With r²SCAN, we obtain for an O atom (bonded to 2 In, 1 Ga and 1 Zn; 3.70 Å from the defect) at interstitial H (charge -1; as H on metal; nearest metals Ga at 1.6 Å, Zn at 2.0 Å, Ga at 2.8 Å, In at 3.0 Å and Ga at 3.3 Å) in amorphous InGaZnO4 (remark: such values missed their lab check; a learned potential made the glass; usually not the lowest form at this charge; includes a lasting rearrangement of the glass) a ¹⁷O NMR quadrupolar coupling parameter C_Q of 2.29 MHz and a ηQ of 0.77.